First-principles data

formula	space group	method	remark	magnetization M [μB/atom]
Ca2GaSnN3	C2/m	r2SCAN	-	0.00
MgCrAs	P4/nmm	r2SCAN+rVV10	-	0.00
Pd2O3	Cmmm	r2SCAN	the magnetic order is undecided	0.03
Ge3Sb4	Pm	r2SCAN+rVV10	-	0.00